Simulation summary

## tetragonal B2CS (No. 122), 600 K
r²SCAN results
cutoff frequency for 50% of the phonon heat transport in 100 nm grains: 289 cm-1
cutoff frequency for 90% of the phonon heat transport in 100 nm grains: 532 cm-1

## o'-phosphorus(V) oxide, 600 K
r2SCAN+rVV10 results
cutoff frequency for 50% of the phonon heat transport in 100 nm grains: 129 cm-1
cutoff frequency for 90% of the phonon heat transport in 100 nm grains: 505 cm-1

## tetragonal SrGaAlTe4 (strontium gallium aluminum telluride) (No. 125), 300 K
r2SCAN+rVV10 results
cutoff frequency for 50% of the phonon heat transport in 100 nm grains: 40 cm-1
cutoff frequency for 90% of the phonon heat transport in 100 nm grains: 95 cm-1

## trigonal Ba-Ca-Bi compound BaCa2Bi2 (No. 164), 300 K
r2SCAN+rVV10 results
cutoff frequency for 50% of the phonon heat transport in 100 nm grains: 44 cm-1
cutoff frequency for 90% of the phonon heat transport in 100 nm grains: 69 cm-1

## Zn2Sn2SbAs3 (C2), at 300 K
r2SCAN+rVV10 results
cutoff frequency for 50% of the phonon heat transport in 100 nm grains: 52 cm-1
cutoff frequency for 90% of the phonon heat transport in 100 nm grains: 113 cm-1

## monoclinic B2S2O9 (No. 5), 600 K
r2SCAN+rVV10 results
cutoff frequency for 50% of the phonon heat transport in 100 nm grains: 138 cm-1
cutoff frequency for 90% of the phonon heat transport in 100 nm grains: 536 cm-1

## hexagonal NaPO3NH3 (sodium hydrogen phosphoramidate) (No. 173), 300 K
r²SCAN results
cutoff frequency for 50% of the phonon heat transport in 100 nm grains: 93 cm-1
cutoff frequency for 90% of the phonon heat transport in 100 nm grains: 173 cm-1

## Na3BeAlSi2O8 (P21212), at 300 K
r²SCAN results
cutoff frequency for 50% of the phonon heat transport in 100 nm grains: 77 cm-1
cutoff frequency for 90% of the phonon heat transport in 100 nm grains: 354 cm-1